Computed values

When Ga on Zr's site next to Si on Zr's site in monoclinic ZrO2 (space group P21/c) (charge -1, C1 symmetry, local vibrational mode: the highest of 3) is calculated with r²SCAN (remark: its lab check passed, but had no case like this), the Δω_harm (²⁸Si→³⁰Si at defect Si) is -10.3 cm^-1.

When an In atom (with a share of the trapped electrons; neighbours O at 2.15, 2.21, 2.27, 2.36 and 2.36 Å; nearest metal In at 2.74 Å; 2.72 Å from the defect) at interstitial H (charge -1; as a hydroxyl; nearest metals Ga at 2.4 Å, In at 2.6 Å, In at 2.7 Å, In at 2.7 Å and In at 3.2 Å) in amorphous indium gallium zinc oxide with an atomic ratio of In:Ga:Zn = 10:1:1 is calculated with LAK ΔSCF on r2SCAN geometries (remark: not checked against measurements; a learned potential made the glass; metals trap two of the electrons, and in HSE06 such forms are almost never as stable as charge +1; includes a lasting rearrangement of the glass; without the cell's charged background, about 0.2 eV higher per unit of positive charge), the In 3d binding energy relative to the average for indium in the defect-free film is 0.00 eV.

When monolayer SiTe in the SnS structure (polar input structure, geometry optimized) is calculated with r2SCAN+rVV10 (remark: not checked against measurements; another form is lower than the polar one), the armchair-direction cell parameter is 4.324 angstrom, the length of the zigzag lattice vector is 4.071 angstrom, the thickness d (outermost atomic plane to outermost atomic plane) is 2.87 angstrom and the polar displacement of the metal atoms along the armchair direction is 0.353 angstrom.

We ran r2SCAN with a full core hole on an O atom (neighbours Ga at 1.86 Å (which has 5 O), Ga at 1.92 Å (5 O), In at 2.24 Å (5 O)) in amorphous InGaO_x (In/Ga = 3/1) (quenched structure 6, no defects, broadening of 1 eV, energy axis shifted so the ZnO peak matches experiment) (remark: such values missed their lab check; a learned potential made the glass) and found that its E_onset (O K-edge, σ = 0.25 Mb) is 532.21 eV, its centre of gravity of the oxygen K-edge X-ray absorption spectrum over 528–548 eV is 538.89 eV, its energy of the 1st of 3 peaks in the oxygen K-edge X-ray absorption spectrum is 534.8 eV, its O K-edge absorption peak energy (2nd of 3 peaks) is 538.7 eV and its O K-edge XANES peak position (peak 3 of 3) is 542.6 eV.

We ran GGA-PBEsol on the band of the antisymmetric Mo-N stretch of N bonded to two C and two Mo (mixed with the skeletal bend at N bonded to two C and two Mo; one mode per cell) at the reacting site before the step NMe2* + H* → HNMe2 (earlier: HNMe2 dissociates at a bond to H) on bare Mo(110) (1.1 nm² cell) (remark: such values missed their lab check in r2SCAN+rVV10) and found that its band position (harmonic approximation) is 396 cm^-1.

When the reaction Si-H + NH3 → Si-NH2 + H2 of one molecule with one Si-H bond in amorphous hydrogenated silicon with 10 at.% hydrogen content (simulated as H₁₂Si₁₀₈) (cleaving one typical 1.5 Å bond, attacked Si center with r_Si–H = 1.50 Å and r_Si–Si = 2.30/2.32/2.32 Å, leaving H coordinated by 1 Si) is calculated with r2SCAN on r2SCAN+rVV10 geometries (remark: barely checked against measurements; a learned potential made the glass; other bonds change too; probably about 0.2 eV too low, to judge by coupled cluster on molecules; the highest of 2 saddles; includes the molecule's move from another atom, where it may react more easily), the barrier height from the molecule's lowest-energy configuration adjacent to the bond is 1.57 eV.

We ran transition-state theory on RPBE with PBEsol's prefactor on Nb/Ti(0001) (single adatom, B step, triangular microfacet) (remark: the same calculation in r2SCAN+rVV10 missed its lab check on barriers; the adatom is metastable, as it's lower once it enters or rearranges the surface; the program warned about an electronic state; the prefactor is assumed, and may be tenfold off) and found that its rate constant k(25 °C) per path for descent of the step by the exchange mechanism is 1e+09 s⁻¹, its rate constant k(100 °C) per path for descent of the step by the exchange mechanism is 4.9e+09 s⁻¹, its rate constant k(250 °C) per path for descent of the step by the exchange mechanism is 2.9e+10 s⁻¹ and its rate constant k(400 °C) per path for descent of the step by the exchange mechanism is 7.9e+10 s⁻¹.

When one triplet O2 molecule in La₂Si₂O₇ with an amorphous structure is calculated with transition-state theory on r2SCAN on r2SCAN+rVV10 geometries (remark: not checked against measurements; a learned potential made the glass; the search can miss sites where the gas takes an electron or reacts; uncertain by an order of magnitude or more; a real film may be far more permeable; in some cells one of the path's saddles is unconfirmed, so the barrier may be too low, or a lower path may be missing, or the barrier is only a lower bound for its path), the log10 of the permeability coefficient in mol/(m·s·Pa) at infinite dilution and 25 °C, median over 5 simulation cells is -52.0, the log10 of the permeability coefficient in mol/(m·s·Pa) at infinite dilution and 200 °C, median over 5 simulation cells is -38.6, the log10 of the permeability coefficient in mol/(m·s·Pa) at infinite dilution and 400 °C, median over 5 simulation cells is -31.8 and the log10 of the permeability coefficient in mol/(m·s·Pa) at infinite dilution and 900 °C, median over 5 simulation cells is -24.8.

When Pd on Al's site in wurtzite AlN (space group P63mc) (charge -1, spin 1, about Cs symmetry, nucleus: Al with 4 N at 1.81 to 1.90 Å, 3.16 Å from the atom with the most spin, mean of 2 alike) is calculated with DD-PBE0 on HSE06 geometries (remark: the isotropic part lacks core polarization), the ²⁷Al Fermi contact coupling A_iso is 2.39 MHz and the ²⁷Al dipolar hyperfine coupling b (A∥ = a_iso + 2b) is 0.61 MHz.

When an O atom (bonded to 3 Ga; 3.24 Å from the defect) at interstitial H (charge +1; as a hydroxyl; nearest metals Ga at 2.3 Å, Ga at 2.6 Å, In at 2.7 Å, Ga at 2.8 Å and In at 3.0 Å) in amorphous In-Ga-Zn oxide (In:Ga:Zn = 1:2:1) is calculated with LAK on r2SCAN geometries (remark: such values missed their lab check; a learned potential made the glass), the ¹⁷O quadrupolar coupling constant C_Q is 5.05 MHz.

We ran PBEsol with a finer k-mesh on r2SCAN+rVV10 geometries on an MFM capacitor at V = 0 (film: Pca21 HfO₂ (001), both electrodes: TiN (111) with Ti termination) (8 cation planes thick, rock-salt TiN strained to fit the film, abrupt single-domain model, polarization counted from cubic fluorite, with 1/2 F added for each outermost cation at its top interface, polarized away from the top interface) (remark: not checked against measurements; includes any change in the interface's reconstruction) and found that its energy change from the stoichiometric interface (relative to F2 at 0 K, uncorrected) is -4.34 eV per F added.

When an intermediate of the gas-phase ligand exchange Ni(acac)2 + SiCl4 → Ni(acac)Cl + SiCl3OC(CH3)(CHC(CH3)(O)) (triplet, with both the old and the new bonds; acac: acetylacetonate) is calculated with ωB97X-D3(BJ) (remark: a ground state's spin is unsure), the entropy relative to the separated reactants at 298 K and 1 bar is -195.9 J/(mol K).